When LiYCu$_{2}$P$_{2}$ (10$\bar{1}$0) in P$\bar{3}$m1, #164 (13.6 Å thick) is calculated with PBEsol, the surface energy per unit area is 1.72 J/m^2. We ran LDA on the (110) surface of Ti3Cu in P4/mmm (6.1 Å film) and found that its workfunction is 3.92 eV. We ran LDA on Te incorporated on the S sublattice (site 1 of 2) in Hf$_{2}$TaS$_{4}$Se$_{2}$ in P$\bar{3}$m1, #164 (25% Te-doped) and found that its average DOS within approximately ±0.4 eV of the Fermi level is 0.353 states/eV per atom. We ran BEEF-vdW on RhNi$_{3}$Pd$_{2}$ in P4/mmm, #123 and found that its magnetization M is 0.60 μB/atom.